Computed values

| formula | space group | case | theory | remark | result |
|---|---|---|---|---|---|
| wurtzite gallium nitride | - | vacancy–Al defect pair (V_N–Al_Ga), net spin 0 μB at charge +3 and 1 μB at charge +2 | r²SCAN | one charge is never the lowest (negative U); the pair isn't bound at some charges; such values missed their lab check | structural relaxation energy of the q = +3 state from the atomic positions of the q = +2 state 0.81 eV; dimensionless Huang–Rhys coupling constant S for the defect relaxing in charge state +3 from its charge +2 geometry 35; effective vibrational energy ħΩ of the charge +3 state along the +3/+2 configuration coordinate 20 meV; structural relaxation energy of the q = +2 state from the atomic positions of the q = +3 state 0.96 eV; dimensionless Huang–Rhys coupling constant S for the defect relaxing in charge state +2 from its charge +3 geometry 38; effective vibrational energy ħΩ of the charge +2 state along the +3/+2 configuration coordinate 22 meV |
| clean AlN(10-10) slab | - | O atom (in C4H10AlO; bonded to C and Al, and to Al of the surface) of reacted AlMe2(OiPr) (split into C4H10AlO (on Al and N) and CH3 (on Al)), coverage 0.59 per nm² | r2SCAN ΔSCF on r2SCAN+rVV10 geometries | not checked against measurements; other products may be lower | O 1s core-electron binding energy shift (ΔCEBE) from O bonded to both C and Al in an isolated (CH3)2AlOCH(CH3)2 molecule 0.42 eV; initial-state part of the O 1s shift (relative to O bonded to C and Al in gaseous AlMe2(OiPr)) 1.80 eV; final-state (screening) part of the O 1s shift (relative to O bonded to C and Al in gaseous AlMe2(OiPr)) -1.38 eV |
| adsorbate-free In2O3(111) in the bixbyite structure | - | Mo atom (bonded to 2 O and 2 Cl, and to O of the surface) of intact adsorbed MoO2Cl2, coverage 0.56 per nm² | PBEsol ΔSCF on r2SCAN+rVV10 geometries | its lab check passed, but had no case like this; its calibration, in a metal, may not carry over; at best metastable, as a reacted form is lower; less sure, as electrons probably drifted into a level that the hole pulls down; functionals disagree widely; less sure for a transition metal in a compound | Mo 3d5/2 binding energy (referenced to the vacuum level of the adsorbate-free surface, calibrated to one measured line) 237.12 eV |
| amorphous In-Ga oxide (In:Ga = 1:1) | - | Ga atom (bonded to 5 O; 3.43 Å from the defect) at interstitial H (charge -1; as a hydroxyl; nearest metals Ga at 2.4 Å, In at 2.5 Å, In at 2.6 Å, Ga at 3.1 Å and In at 3.2 Å) | r²SCAN | such values missed their lab check; a learned potential made the glass; metals trap two of the electrons, and in HSE06 such forms are almost never as stable as charge +1; includes a lasting rearrangement of the glass | ⁷¹Ga quadrupole coupling C_Q (eQV_zz/h) 7.6 MHz; asymmetry parameter η of the electric field gradient tensor 0.88 |
| TiSi2 growth on silicon-terminated C49-TiSi2(021) (indexed with a < c < b) by thermal ALD with sequential Ti(C6H6)2 and SiH3CH3 pulses | - | doses: 10 Pa for 2 s then 100 Pa for 10 s, with 5 s purges | a mean-field microkinetic model on optB88-vdW//rev-vdW-DF2 (worse than guessing on published processes) | this model missed its lab check; growth from the precursor alone may be false; the model has no sink for the precursor's carbon, so any that stays limits growth; no growth of TiSi2, with solid SiC favoured; that may be false, as this functional puts deposition too far uphill; the lack of growth may be false, as a ligand can't leave in the model | net Si gain per ALD cycle at a substrate temperature of 100 °C 0.00 atoms/nm²; net Ti gain per ALD cycle at a substrate temperature of 100 °C 0.00 atoms/nm²; net Si gain per ALD cycle at a substrate temperature of 300 °C 0.012 atoms/nm²; net Ti gain per ALD cycle at a substrate temperature of 300 °C 0.0059 atoms/nm² |
| reaction Mo(CH2CHCH2)Cp(CO)2* → Mo(cyclo[CCHCHCHCH])(CH2CHCH2)(CO)2* + H* on Mo(321) | - | - | RPBE//rev-vdW-DF2 | an adsorbate's ring lies on the surface, and has nearly left its metal | Ea from the adsorbed reactant 0.99 eV |
| the reaction CH3NH2* → CH3* + NH2* on Al/Ru-terminated RuAl(110) | - | - | harmonic transition-state theory on RPBE//rev-vdW-DF2 | - | 200 °C forward rate constant, log10(k/s⁻¹) -10.0; 300 °C forward rate constant, log10(k/s⁻¹) -6.0; 400 °C forward rate constant, log10(k/s⁻¹) -3.2; base-10 logarithm of the per-site reverse rate constant in s⁻¹ at 300 °C and unit coverages -5.9; log10 of the reactive sticking probability at 300 °C -17.8 |
| hexagonal lanthanum oxide | - | H–Al defect pair (H_i–Al_La), charge 0, spin 1/2, about C1 symmetry | HSE06 | this charge is never the stable one; the cell is far too small for this state | N↑ − N↓ summed over all Al atoms 0.00 electrons; N↑ − N↓ summed over all H atoms 0.00 electrons; N↑ − N↓ summed over all La atoms 0.55 electrons; N↑ − N↓ summed over all O atoms 0.45 electrons |
| RuCp2 on bare Au(111) | - | coverage 0.86 per nm², intact | vdW-DF2 | the same calculation in r2SCAN+rVV10 missed its lab check; the real surface's reconstruction is left out | ΔE_ads (negative means binding) -0.52 eV |
| ZnF2(110) | - | reaction Zn(tfac)* + F* + Htfac(g) → Zn(tfac)2* + HF(g) (tfac = trifluoroacetylacetonate) at a top Zn atom (originally bonded to 5 F), 1.65 nm² cell | r2SCAN+rVV10 | not checked against measurements; a state may be metastable | reaction energy for uptake of the ligand 0.18 eV |
| substitutional hafnium (Hf_In) near the interface in an amorphous HfO2-on-In2O3 stack, both layers amorphous | - | 3.0 Å into the amorphous In2O3 from interface 1, at a site bonded to 6 O | r²SCAN | one site in one model; includes a wider rearrangement of the stack; involves a charge at which the stack's own anions bond to each other; not converged with the cell's size | effective correlation energy U_eff at charge state +2 -0.88 eV |
| Ni2Al3 | P-3m1 | Pd diffusing by the vacancy mechanism, on Al's site, paired with a vacancy of Al | RPBE on r2SCAN geometries | the same calculation in r2SCAN missed its lab check | Ea for diffusion at constant cv 0.79 eV |